First-principles data

lithium gadolinium nitride Li₃GdN₂ (Ia3̄), (111) surface plane
functional: r²SCAN
E_surf: 0.98 J/m^2

yttrium orthovanadate (I4₁/amd)
functional: r²SCAN
r2SCAN high-frequency relative permittivity: 3.96